Q: What does DFT-r2SCAN give for CaMg5Bi4 (P-3m1)?
A: The density is 5.726 g/cm³, the ⟨d_NN⟩ is 2.974 Å, the cell length a is 4.702 Å, the c-axis lattice parameter is 15.11 Å and the mean distance d_avg of the 7 nearest atoms from the Bi site is 3.061 Å.

Task: estimate the PBEsol+D3 result for CrB-type CaSi (under uniaxial strain of -2% in the [100] direction).
Answer: density of states N(E) averaged over approximately E_F ± 0.2 eV 0.481 states/eV per atom, Fermi-surface average of v_F 3.851 10⁵ m/s, strain energy per atom 2.699 meV per atom and uniaxial stress (+ tensile, − compressive) -1.800 GPa